Calculated properties

TaC (Fm-3m), dissolved Be, rich limits set by the pure elements or spontaneous vacancies, ignoring other compounds; PBEsol on r2SCAN geometries (remark: the same calculation in r2SCAN missed its lab check); equilibrium activation energy for diffusion by the C vacancy mechanism, relative to its most stable site (Ta-rich limit): 2.69 eV; equilibrium activation energy Q for diffusion via C vacancies in the C-rich limit, measured from its lowest-energy site: 3.27 eV
cubic ZrC (Fm-3m, #225), Cd impurity, Δμi ≤ 0 and vacancy E_f ≥ 0 as the only bounds on the rich limits, no limits from other compounds; RPBE on r2SCAN geometries (remark: the same calculation in r2SCAN missed its lab check); equilibrium activation energy for diffusion by the C vacancy mechanism, relative to its most stable site (Zr-rich limit): 3.01 eV; equilibrium activation energy Q for diffusion via C vacancies in the C-rich limit, measured from its lowest-energy site: 3.99 eV